Computed values

orthorhombic CrTaSe4 [Cmmm]
functional: vdW-DF
density of states N(E) averaged over approximately EF ± 0.2 eV: 0.415 states/eV per atom
spin polarisation of the electronic states near the Fermi level: 56.99 %
maximum atom-resolved spin moment: 2.917 Bohr magnetons